DFT results

crystal	system	functional	remark	result
clean InP(001)-(2×4) with surface heterodimers	neutral Ge atom on In's site, A = 2.77 nm² per surface cell	r2SCAN+rVV10	this method missed its lab check	segregation energy, 6th atomic layer → first (top) atomic layer (negative = favourable) -0.66 eV; segregation energy from the sixth atomic layer to the second atomic layer (a fourfold site next to one cation) (negative if favourable) -0.59 eV; segregation energy from the sixth atomic layer to the second atomic layer (a fourfold site next to two cations) (negative if favourable) -0.81 eV; segregation energy from the sixth atomic layer to the second atomic layer (a threefold site next to one cation) (negative if favourable) -0.63 eV; E(layer 4) − E(layer 6) -0.41 eV
clean GaN(10-10), strained by −3.0% in its plane	neutral Mg atom on Ga's site, 1.24 nm² cell	HSE06-D3(BJ)//r2SCAN+rVV10	r2SCAN+rVV10 missed its lab check; its electronic state is in doubt	segregation energy, 6th atomic layer → first (top) atomic layer (negative = favourable) -1.67 eV; E_seg (layer 6 → layer 2), negative if favorable -0.21 eV; energy change on moving the atom from the sixth layer to the third layer -0.36 eV; E(layer 4) − E(layer 6) -0.12 eV